Calculated properties

Compound	Space group	Theory	Result
Li2CoOS	Pmma, orthorhombic	r²SCAN	largest altermagnetic splitting 0.42 eV; mean altermagnetic splitting 0.044 eV; lead of the best altermagnetic order over the best other 0.0 meV per magnetic atom
CsMn(OH)4	P-1	r2SCAN+rVV10	largest atomic moment 3.30 μB; magnetisation 0.00 T; lead of parallel spins over the best other order -6.6 meV per magnetic atom
NaSr2TcH6	Fm-3m, cubic	r²SCAN	energy to give off H2 1.36 eV per molecule; mass that the first step gives off as H2 0.67 %
B3AsS2	R3m, rhombohedral	r²SCAN	magnetic moment 0.00 μB per atom